DFT results

1. Sc2Ge2Se5 (space group Cm), (010) surface, 5.5 Å film: hybrid DFT (HSE06) calculated band gap 2.37 eV
2. PtAg2Cu3 (space group R3m), (11-20) surface, 5.4 Å film: hybrid DFT (HSE06) calculated band gap 0.00 eV